Calculated properties

When Cd_Si in 4H-SiC (P63mc, No. 186) (4H, hexagonal silicon site, -2 charge state, defect density 1e20 cm⁻³, electron-phonon scattering neglected) is calculated with HSE06 (partly with r2SCAN force constants) + T-matrix and Boltzmann transport (remark: the same calculation in r2SCAN missed its lab check on dopants that give free carriers; the defect's scattering is probably a little low; from a small supercell, whose images affect the defect strongly), the κ_lat perpendicular to c at 300 K is 176 W/m·K and the lattice thermal conductivity along the c axis at 300 K is 153 W/m·K. When zinc vacancies in rhombohedral zinc indium gallium oxide ZnInGaO4 (R3m, No. 160) (ordered structure, charge state -2, phonon-carrier scattering neglected, defect concentration 1×10²⁰ cm⁻³, directionally averaged) is calculated with r2SCAN + T-matrix and Boltzmann transport (remark: this method missed its lab check on dopants that give free carriers; the defect's scattering is probably a little low; the real, disordered material conducts heat much less well; a lower structure may have been missed; this charge state may not be the stable one), the lattice thermal conductivity κL at 300 K for a boundary mean free path of 20 nm is 4.68 W/m·K, the lattice thermal conductivity κL at 300 K for a boundary mean free path of 100 nm is 7.57 W/m·K and the lattice thermal conductivity κL at 300 K for a boundary mean free path of 1000 nm is 12.5 W/m·K. When P on Hf's site in monoclinic HfO2 (P21/c) (charge -1, P relaxed off the site, no free-carrier scattering, 1e20 defects/cm³, averaged over directions) is calculated with HSE06 (partly with r2SCAN force constants) + T-matrix and Boltzmann transport (remark: the same calculation in r2SCAN missed its lab check on dopants that give free carriers; the defect's scattering is probably a little low; the host's anharmonic force constants fit less well than usual), the LTC at 300 K with the defect modelled solely by changes in interatomic force constants is 10.8 W/m·K. When Ir_Ga in gallium nitride GaN (q = +2, defect density 1×10²⁰ cm⁻³, without phonon-carrier scattering, orientational average) is calculated with HSE06 (partly with r2SCAN force constants) + T-matrix and Boltzmann transport (remark: the same calculation in r2SCAN missed its lab check on dopants that give free carriers; from a small supercell, whose images affect the defect strongly), the lattice thermal conductivity at 300 K with defect scattering from the mass difference only is 113 W/m·K. When Ta_Si in Si (off-centre Ta configuration with q = +1, phonon–electron scattering omitted) is calculated with HSE06 (partly with r2SCAN force constants) + T-matrix and Boltzmann transport (remark: the same calculation in r2SCAN missed its lab check on dopants that give free carriers; from a small supercell, whose images affect the defect strongly), the phonon thermal conductivity at 300 K and a defect density of 1 × 10¹⁷ cm⁻³ is 172 W/m·K, the phonon thermal conductivity at 300 K and a defect density of 1 × 10¹⁸ cm⁻³ is 158 W/m·K, the κL at 300 K with 1 × 10¹⁹ defects/cm³ is 114 W/m·K and the phononic thermal conductivity at 300 K with 1 × 10²⁰ defects per cubic centimeter is 48.3 W/m·K. When H_i in aluminum arsenide AlAs (N_defect = 1e20 cm^-3, charge state +1, free-carrier scattering omitted) is calculated with HSE06 (partly with r2SCAN force constants) + T-matrix and Boltzmann transport (remark: the same calculation in r2SCAN missed its lab check on dopants that give free carriers; the defect's scattering is probably a little low; rough, as an atom is too loosely held to be harmonic), the lattice thermal conductivity κL at 300 K for a boundary mean free path of 20 nm is 7.24 W/m·K, the lattice thermal conductivity κL at 300 K for a boundary mean free path of 100 nm is 15.1 W/m·K and the lattice thermal conductivity κL at 300 K for a boundary mean free path of 1000 nm is 24.4 W/m·K. We ran PBEsol (partly with r2SCAN force constants) + T-matrix and Boltzmann transport on As_Al in α-Al2O3 (R-3c, No. 167) (q = +2, without phonon-carrier scattering, orientational average) (remark: the same calculation in r2SCAN missed its lab check on dopants that give free carriers; the defect's scattering is probably a little low) and found that its phonon thermal conductivity at 300 K and a defect density of 1 × 10¹⁷ cm⁻³ is 36.5 W/m·K, its phonon thermal conductivity at 300 K and a defect density of 1 × 10¹⁸ cm⁻³ is 36.4 W/m·K, its κL at 300 K with 1 × 10¹⁹ defects/cm³ is 35.6 W/m·K, its phononic thermal conductivity at 300 K with 1 × 10²⁰ defects per cubic centimeter is 30.4 W/m·K and its phonon heat conductivity for 1 × 10²¹ defects per cubic centimeter at 300 K is 17.9 W/m·K. We ran PBEsol (partly with r2SCAN force constants) + T-matrix and Boltzmann transport on Li_Sn in cassiterite (SnO2) (N_defect = 1e20 cm^-3, charge state -3, free-carrier scattering omitted) (remark: the same calculation in r2SCAN missed its lab check on dopants that give free carriers; the defect's scattering is probably a little low) and found that its κ_lat perpendicular to c at 300 K is 22.5 W/m·K and its lattice thermal conductivity along the c axis at 300 K is 30.2 W/m·K. When Fe_B in cubic BAs (N_defect = 1e20 cm^-3, charge state +1, free-carrier scattering omitted) is calculated with r2SCAN + T-matrix and Boltzmann transport (remark: this method missed its lab check on dopants that give free carriers), the lattice thermal conductivity at 300 K with defect scattering from the mass difference only is 326 W/m·K and the LTC at 300 K with the defect modelled solely by changes in interatomic force constants is 205 W/m·K. We ran r2SCAN + T-matrix and Boltzmann transport on O_C in cubic C (Fd-3m, No. 227) (N_defect = 1e20 cm^-3, charge state -2, free-carrier scattering omitted) (remark: this method missed its lab check on dopants that give free carriers) and found that its lattice thermal conductivity at 300 K with defect scattering from the mass difference only is 1990 W/m·K and its LTC at 300 K with the defect modelled solely by changes in interatomic force constants is 696 W/m·K. We ran HSE06 (partly with r2SCAN force constants) + T-matrix and Boltzmann transport on N_P in zinc-blende BP (neutral, defect concentration 1 × 10²⁰ cm⁻³) (remark: the same calculation in r2SCAN missed its lab check) and found that its lattice thermal conductivity κL at 300 K for a boundary mean free path of 20 nm is 31.1 W/m·K, its lattice thermal conductivity κL at 300 K for a boundary mean free path of 100 nm is 86.4 W/m·K and its lattice thermal conductivity κL at 300 K for a boundary mean free path of 1000 nm is 216 W/m·K. When Er on In's site in zinc-blende InAs (F-43m) (neutral, 1e20 defects/cm³) is calculated with PBEsol (partly with r2SCAN force constants) + T-matrix and Boltzmann transport (remark: the same calculation in r2SCAN missed its lab check; the host's gap nearly or wholly closes in this functional), the lattice thermal conductivity at 300 K with defect scattering from the mass difference only is 17.9 W/m·K and the LTC at 300 K with the defect modelled solely by changes in interatomic force constants is 11.8 W/m·K.